DFT results

formula & space group & functional & result \\
\hline
CaFeSn3 & Pm-3n & r2SCAN & D_calc 6.49 g/cm³; formation energy ΔEcp relative to the most competing phases 145 meV atom⁻¹; atomization energy per atom 3.49 eV atom⁻¹; density of states at the Fermi energy 0.43 per eV per atom \\
CaMg5Bi3 & P-3m1 & r2SCAN & D_calc 5.13 g/cm³; formation energy ΔEcp relative to the most competing phases 31 meV atom⁻¹; atomization energy per atom 2.39 eV atom⁻¹; density of states at the Fermi energy 0.07 per eV per atom \\
CoGaGeO5 & P21/c & r2SCAN+U & D_calc 5.81 g/cm³; formation energy ΔEcp relative to the most competing phases 31 meV atom⁻¹ \\
ZrTiVO6 & Pca21 & r2SCAN+U & D_calc 5.01 g/cm³; formation energy ΔEcp relative to the most competing phases 23 meV atom⁻¹ \\
Sr2YSnN3 & P21/m & r2SCAN & D_calc 5.46 g/cm³; formation energy ΔEcp relative to the most competing phases 19 meV atom⁻¹; atomization energy per atom 4.67 eV atom⁻¹ \\
Sr5GeAs2 & P21/c & r2SCAN & D_calc 4.07 g/cm³; formation energy ΔEcp relative to the most competing phases 17 meV atom⁻¹; atomization energy per atom 3.39 eV atom⁻¹ \\
Ga2AlSbTe6 & P21/c & r2SCAN+rVV10 & D_calc 5.34 g/cm³; formation energy ΔEcp relative to the most competing phases 8 meV atom⁻¹; atomization energy per atom 3.11 eV atom⁻¹ \\
RhHfO4 & P21/m & r2SCAN & D_calc 7.51 g/cm³; atomization energy per atom 6.06 eV atom⁻¹ \\
KSr2Ni2O6 & C2/c & r2SCAN+U & D_calc 5.05 g/cm³; formation energy ΔEcp relative to the most competing phases 47 meV atom⁻¹ \\
CaIrAl2 & Cmcm & r2SCAN & D_calc 5.90 g/cm³; formation energy ΔEcp relative to the most competing phases 22 meV atom⁻¹; atomization energy per atom 4.86 eV atom⁻¹; density of states at the Fermi energy 0.43 per eV per atom \\
V4SiAs4 & P4/mcc & r2SCAN+rVV10 & D_calc 6.16 g/cm³; formation energy ΔEcp relative to the most competing phases 147 meV atom⁻¹; atomization energy per atom 4.55 eV atom⁻¹; density of states at the Fermi energy 0.59 per eV per atom \\
Cu2RuO6 & P21/m & r2SCAN & D_calc 4.24 g/cm³; formation energy ΔEcp relative to the most competing phases 95 meV atom⁻¹; atomization energy per atom 4.13 eV atom⁻¹; density of states at the Fermi energy 0.17 per eV per atom \\